Simulation summary

When the 108 O atoms in amorphous Ga2O3 (a-Ga2O3) (defect-free, melt-quenched sample 7) is calculated with r2SCAN (remark: not checked against measurements; a learned potential made the glass), the mean O 1s core-level binding-energy shift in the initial-state approximation for the 99 sites bonded to 3 Ga, with respect to the mean of all O sites is 0.00 eV and the mean O 1s core-level binding-energy shift in the initial-state approximation for the 7 sites bonded to 4 Ga, with respect to the mean of all O sites is 0.19 eV.
We ran r2SCAN ΔSCF on interstitial Ag in zinc-blende GaAs in F-43m (charge +1, atom: Ag with 4 Ga at 2.62 Å and 6 As at 2.88 Å, part of the defect) (remark: such values missed their lab check, which had only other elements; one k-point can split like atoms by about 0.3 eV) and found that its Ag 3d core-level binding energy shift relative to substitutional Ag on the Ga site in charge state -2 is 2.20 eV, its Ag 3d initial-state CLS vs. Ag_Ga (q = -2) is 1.90 eV and its final-state screening term in ΔEB(Ag 3d) relative to Ag_Ga(q = -2) is 0.30 eV.
We ran harmonic transition-state theory on optB88-vdW//rev-vdW-DF2 on the reaction O3* → O2* + O* on Ir(111) precovered with 1.9 hfac per nm² (1.61 nm² cell, hfac: hexafluoroacetylacetonate) (remark: the same calculation in rev-vdW-DF2 missed its lab check on clean surfaces' barriers; the layer rearranges into a higher form than its reference, and a lower one may exist; an adsorbed state may be short-lived; it may split as it lands; no saddle, as the path falls straight to the products) and found that its log₁₀ of the forward rate constant kf (s⁻¹) at 200 °C is 12.5, its log₁₀ of the forward rate constant kf (s⁻¹) at 300 °C is 12.4 and its log₁₀ of the forward rate constant kf (s⁻¹) at 400 °C is 12.3.
When the Al_{Ga}–Mg_{Ga} pair in wurtzite GaN in P63mc (charge 0, spin 1/2, about C1 symmetry, nucleus: Ga with 4 N at 1.91 to 1.96 Å, 1.91 Å from the atom with the most spin, the lower in isotropic coupling's size of 2 such) is calculated with HSE06 (remark: may not be the lowest state of this charge; not fully relaxed; the cell is far too small for this state), the e²qQ/h for ⁶⁹Ga is -12.3 MHz, the quadrupole asymmetry parameter is 0.26, the net spin within the atom's Voronoi cell is -0.002 electrons, the Ns↑ − Ns↓ in the atom's PAW sphere is -0.002 electrons, the p-orbital spin population in the atom's PAW sphere is -0.001 electrons and the Nd↑ − Nd↓ in the atom's PAW sphere is 0.003 electrons.
When the Sn_{Ga}–V_{In} pair in InGaZnO4 in P2/m (cation-ordered structure, In site coordinated by 6 O, average distance 2.19 Å, total magnetic moment 2 μB for q = +2 and 1 μB for q = +1) is calculated with DD-r2SCAN (remark: the same atoms are lower as another defect; such values missed their lab check), the Eem for electron capture at q = +2 (vertical, if radiative) is 1.51 eV, the E_abs for electron photoemission to the conduction band from q = +1 (vertical) is 3.96 eV, the photon energy of vertical emission on hole capture at charge +1, if radiative is 0.12 eV and the vertical photoionization energy for hole emission from charge state +2 is 2.57 eV.
When GaAlAs2 (P-4m2) at a substitutional Zn doping level of 1.4×10²¹/cm³ (12.5% of Ga positions) (ordered alloy, periodic dopants in charge state q = 0, undoped lattice parameters from r2SCAN, w/o SOC) is calculated with HSE06 on r2SCAN geometries (remark: this method missed its lab check), the calculated doping-induced change in the separation of the host-like conduction and valence band edges is 0.028 eV.
When Zn/Zr co-substituted Al0.75Sc0.25N in the layered hexagonal phase, kept flat, with cation-site fractions of 4.17% and 4.17%, respectively (fully relaxed Al32Sc12Zr2Zn2N48 supercell, one special quasi-random structure) is calculated with r2SCAN+rVV10, the mean qB(Al) is 2.51 e, the mean qB(Zr) is 2.32 e, the mean qB(Sc) is 1.88 e, the mean qB(Zn) is 1.10 e and the mean qB(N) is -2.29 e.
When P_{i} in sapphire (Al2O3) (in the q = -1 charge state) is calculated with HSE06, the smallest eigenvalue of the on-site force-constant matrix of P is 18.6 eV/Å², the intermediate principal value of the onsite force-constant tensor Φii of the phosphorus atom is 37.5 eV/Å² and the on-site IFC of P (stiffest axis) is 42.6 eV/Å².
When the gas-phase dissociation Sc(vinyl)3⁻ (rearranged) → Sc(vinyl)2⁻ (rearranged) + C2H3 is calculated with ωB97M-V//ωB97X-D3(BJ) (remark: not checked against measurements), the dissociation energy (T = 0 K) is 3.35 eV.
We ran optB88-vdW//rev-vdW-DF2 on the reaction H2* + Cl* → HCl* + H* on Al/Rh-terminated RhAl(110) precovered with 6.9 Cl per nm² (1.01 nm² cell) (remark: not checked against measurements; an adsorbed state may be short-lived) and found that its ΔE_rxn (species adsorbed separately) is 0.59 eV.
When an unsupported 0.44-nm-thick nanosheet with (110) faces, made of Ru2Al3 in I4/mmm (conduction along [1-1-1] at 300 K, 2 atomic planes thick) is calculated with r2SCAN (remark: not checked against measurements; magnetic here, unlike the bulk, perhaps spuriously; functionals differ widely on its moments), the ballistic conductance per unit width for a Fermi level shift of -0.2 eV is 4.02 G₀/nm, the ballistic conductance per unit width for a Fermi level shift of -0.1 eV is 3.94 G₀/nm, the ballistic conductance per unit width for a Fermi level shift of +0.1 eV is 3.54 G₀/nm and the ballistic conductance per unit width for a Fermi level shift of +0.2 eV is 2.90 G₀/nm.
When vacancy-mediated Ag diffusion in PtAl2 in Fm-3m (Al-site substitutional–vacancy pair, vacancy also on the Al site) is calculated with RPBE on r2SCAN geometries (remark: not checked against measurements; activation energies built on it missed their lab check), the migration barrier in all three dimensions is 0.89 eV and the highest saddle-point energy for solute jumps, relative to the most stable solute–vacancy pair is 0.48 eV.
When a Hf atom (bonded to 5 O at 2.00 to 2.11 Å; 2.1 Å from the defect's centre; 3.8 Å into the amorphous Hf0.5Zr0.5O2 from the SiO2/Hf0.5Zr0.5O2 interface nearest the channel's lower face) at an O vacancy (charge 0; 2.8 Å into the amorphous Hf0.5Zr0.5O2 from the SiO2/Hf0.5Zr0.5O2 interface nearest the channel's lower face) in a stack of Hf0.5Zr0.5O2/SiO2 on Si(001) is calculated with PBEsol ΔSCF on HSE06 geometries (remark: atoms' shifts narrowly missed their lab check; one small model of the interface; a final state kept from drawing electrons into an empty level; the frozen core made Hf's shifts 21% too large in test molecules), the ΔBE(Hf 4f) vs. the interior mean of defect-free amorphous Hf0.5Zr0.5O2 is -0.61 eV, the Hf 4f core-level shift in the initial-state approximation, relative to the average for atoms inside the amorphous Hf0.5Zr0.5O2 in the absence of the defect is -0.40 eV and the ΔBE(Hf 4f), final-state component, w.r.t. avg. BE inside defect-free a-Hf0.5Zr0.5O2 is -0.21 eV.
We ran binary-encounter-Bethe (BEB) theory on G0W0 levels//ωB97X-D3(BJ) on gaseous InF(OH) (name: fluoro(hydroxo)indium) (remark: not checked against measurements) and found that its ionization rate constant Kiz for Maxwellian electrons at Te = 2 eV is 1.4e-16 m³/s, its ionization rate constant Kiz for Maxwellian electrons at Te = 3 eV is 1.2e-15 m³/s, its ionization rate constant Kiz for Maxwellian electrons at Te = 5 eV is 8.1e-15 m³/s and its ionization rate constant Kiz for Maxwellian electrons at Te = 10 eV is 4.4e-14 m³/s.
We ran PBEsol (partly with r2SCAN force constants) + T-matrix and Boltzmann transport on Au_{Hf} in monoclinic HfO2 in P21/c (RTA at 300 K, 1×10²⁰ cm⁻³ defects in the -3 charge state, Au displaced on relaxation into an interstitial–vacancy-like pair, without phonon–carrier scattering) (remark: the same calculation in r2SCAN missed its lab check on dopants that give free carriers; the defect's scattering is probably a little low; the host's anharmonic force constants fit less well than usual) and found that its frequency at which the cumulative κL reaches 50% of its total is 2.3 THz and its phonon MFP at 50% thermal conductivity accumulation is 16 nm.
We ran r2SCAN+rVV10 on a surface Al atom (bonded to 3 N, and to C of the adsorbate; level with the adsorbate-free surface's top heavy atom) beside intact adsorbed hexafluorobutadiene on pristine AlN(10-10) (coverage = 1.08/nm2) (remark: at best metastable, as a reacted form is lower) and found that its shortest Al-N bond distance is 1.84 Å, its distance from Al to its farthest bonded N neighbor is 1.97 Å and its surface–adsorbate Al–C bond length is 2.07 Å.
We ran r2SCAN on Y at the Σ3 (111)[1-10] symmetric tilt grain boundary in fcc Cu (one solute atom per 0.66 nm²) (remark: only its sign was checked against measurements) and found that its Rice-Wang change in cleavage work per impurity atom (negative when embrittling), impurity at its minimum-energy site on either cleaved surface is -1.84 eV and its areal change in separation energy caused by the solute, for the most favorable site on either fracture surface is -0.44 J m-2.
When the elementary step *HCOOH → *CHOH + *O on Rh(211) in the presence of 1.7 adsorbed MeCp per nm² (surface cell area 1.78 nm²) is calculated with r2SCAN+rVV10//rev-vdW-DF2 (remark: the same calculation in rev-vdW-DF2 missed its lab check on clean surfaces' barriers; the layer has a lower arrangement that the search missed; any barrier to entering the layer is left out; the slab's lower magnetic state isn't used), the energy of the activated complex relative to the reactant in the gas phase is -0.33 eV.
We ran r2SCAN on an O atom (bonded to 3 Ga; 2.91 Å from the defect) at an O vacancy holding one H (charge +1; as H on metal; the missing O was bonded to 2 Ga and 1 Zn; nearest metals Zn at 1.6 Å, Ga at 1.7 Å, Ga at 3.1 Å, Ga at 3.1 Å and Ga at 3.3 Å) in amorphous multicomponent oxide with In, Ga and Zn cations in a mole ratio of 1:4:1 (remark: such values missed their lab check; a learned potential made the glass) and found that its ¹⁷O quadrupole coupling C_Q (eQV_zz/h) is 5.53 MHz and its η (EFG) is 0.76.
We ran HSE06 on a Ga atom (bonded to 1 O at 1.83 Å and 2 As at 2.45 to 2.47 Å; 3.2 Å from the defect's centre; 0.6 Å into the In0.5Ga0.5As from the interface) at an O vacancy (charge +2; 0.8 Å into the amorphous Al2O3 from the interface) in a stack of Al2O3 film on a cation-terminated (001) In0.5Ga0.5As substrate (remark: one small model of the interface; the alloy is an ordered stand-in; atoms move off their sites) and found that its net charge on Ga from ground-state IAO population analysis is 0.61 e.
We ran ωB97X-D3(BJ) on the exchange reaction SiBr3CH3(g) + Al(CH3)3(g) → SiBr2(CH3)2(g) + Al(CH3)2Br(g) and found that its first reactant's reacting Si–Br bond length is 2.20 Å, its BO_Mayer(Si–Br) of the reacting bond in reactant 1 is 1.21, its net charge on the Si atom in reactant 1 by Hirshfeld partitioning is 0.30 e, its bond distance d(Al–C) (reactant 2, reacting bond) is 1.96 Å, its Mayer bond order (MBO) of the reactive Al–C bond in the second reactant is 1.05 and its Hirshfeld partial charge on the Al atom of the second reactant is 0.59 e.
We ran TASK on r2SCAN geometries on F-43m GaSb containing 2.7×10²⁰ cm⁻³ of Be_Ga defects (1.56% of Ga sites) (periodically repeated neutral impurity, at the pure host's r2SCAN+rVV10 lattice constants, SOC not included) (remark: the same calculation in HSE06 missed its lab check) and found that its calculated band gap change of the undoped host at the same hole concentration in a jellium background is 0.000 eV, its optical band gap widening (undoped host, same hole concentration, jellium background) is 0.321 eV, its optical effective mass m*_opt of the dopant-free host with as many holes and a uniform neutralizing background is 0.293 mₑ and its unscreened plasma energy of the undoped host at the same hole concentration with a jellium background is 1.14 eV.
We ran RPBE on r2SCAN geometries on Ge on Ni's site in Ni2Al3 in P-3m1 (remark: not checked against measurements) and found that its dissolution energy of Ge with elemental bulk Ge and Ni as reference states is 2.00 eV.
When vanadium (V, which isn't a vacancy) on Si's site in 4H-SiC in P63mc (4H polytype, charge 0, spin 1/2, on the quasi-cubic site of Si, about Cs symmetry, nucleus: Si with 4 C at 1.87 to 1.90 Å, 3.13 Å from the atom with the most spin, mean of 4 alike) is calculated with r2SCAN on HSE06 geometries (remark: the isotropic part lacks core polarization), the isotropic hyperfine interaction with the ²⁹Si nucleus is -28.9 MHz and the b(²⁹Si) (A∥ = a + 2b) is -1.71 MHz.
We ran HSE06+D3(BJ)//r2SCAN+rVV10 on Mn_4 cluster on uncovered β-Si3N4(0001) (lowest-energy structure found, unreacted with the surface) (remark: the same calculation in r2SCAN+rVV10 missed its lab check; its magnetic state differs between methods; the surface is metastable, as it has a lower form; the flat form isn't level) and found that its energy gain per atom on clustering of isolated adatoms (positive if clustering is favourable) is -0.51 eV, its per-atom atomisation energy of the adsorbed cluster into gas-phase atoms, leaving the clean slab is 3.64 eV and its energy to split into supported clusters of 2 and 2 atoms is 0.44 eV.
When the Ag_{Zn}–V_{Zn} pair in wurtzite ZnO (total spin moment of 1 μB in the -2 charge state and 0 μB in the -3 charge state) is calculated with DD-r2SCAN (remark: the pair isn't bound at some charges), the charge-state transition level (−2/−3) referenced to the VBM is 2.73 eV and the charge-state transition level (−2/−3) under the CBM is 0.62 eV.
When missing O atom with S added, near the boundary of amorphous HfO2 on amorphous In2O3 (5.4 Å deep in a-HfO2, measured from interface 1) is calculated with HSE06 (remark: one site in one model), the net spin polarization N↑ − N↓ in charge state +2 is 0.00 μB, the shortest bond distance from the S atom, to a neighbouring O, charge state +2 is 1.699 Å and the intrinsic atomic orbital (IAO) partial charge of S in charge state +2 is 0.07 e.
When Se on Si's site next to Se on Si's site in diamond cubic Si in Fd-3m (charge +1, spin 1/2, about D3d symmetry, nucleus: Si with 4 Si at 2.35 to 2.36 Å, 4.41 Å from the atom with the most spin, mean of 6 alike) is calculated with HSE06 (remark: probably depends on the cell's size; sensitive to the k-mesh), the net spin within the atom's Voronoi cell is 0.002 electrons and the Ns↑ − Ns↓ in the atom's PAW sphere is 0.001 electrons.
We ran PBEsol on HSE06 geometries on C on B's site next to N on B's site in h-BN in P63/mmc (at the measured lattice, charge 0, spin 1/2, about C1 symmetry, nucleus: B with 3 N at 1.46 to 1.48 Å, 2.5 Å from the atom with the most spin) and found that its isotropic ¹¹B hyperfine coupling constant is 12.9 MHz, its ¹¹B anisotropic hyperfine constant b (A∥ = a + 2b) is 3.97 MHz, its ¹¹B quadrupolar coupling constant CQ is 2.89 MHz and its net spin within the atom's Voronoi cell is 0.059 electrons.
We ran transition-state theory on RPBE with PBEsol's prefactor on a single W adatom on Ta(110) with Cr in a quarter of its top layer (remark: not checked against measurements; the added element's arrangement is assumed) and found that its hopping rate per path in the easiest direction at 25 °C is 8.3e-17 s⁻¹, its hopping rate per path in the easiest direction at 100 °C is 4.2e-11 s⁻¹, its hopping rate per path in the easiest direction at 250 °C is 0.00014 s⁻¹ and its hopping rate per path in the easiest direction at 400 °C is 0.55 s⁻¹.
We ran r2SCAN+rVV10 on initially clean rutile SnO2(110) with 1.6 O atoms per nm² each replaced by 2 F atoms (1.29 nm² surface cell) (remark: sensitive to the slab's thickness) and found that its mean Bader charge of added F bonded to 2 Sn is -0.74 e and its d_F-Sn (avg.), added F bound to 2 Sn is 2.100 Å.
We ran LAK with a full core hole on r2SCAN geometries on an O atom (neighbours In at 2.12 Å (which has 5 O), In at 2.19 Å (6 O), In at 2.20 Å (6 O), In at 2.24 Å (6 O)) in amorphous multicomponent oxide with In, Ga and Zn cations in a mole ratio of 2:1:1 (pristine, quenched model 8, 1 eV broadening, energies calibrated against the measured ZnO peak) (remark: such values missed their lab check; a learned potential made the glass) and found that its photon energy at which the O K-edge absorption cross section first reaches 0.25 Mb is 531.98 eV, its spectral centroid Ec of the oxygen K-edge absorption in the range 528 to 548 eV is 538.08 eV, its O K-edge XAS peak position (1st of 2 peaks) is 533.5 eV and its absorption peak position E_peak at the O K edge (peak 2 of 2) is 537.6 eV.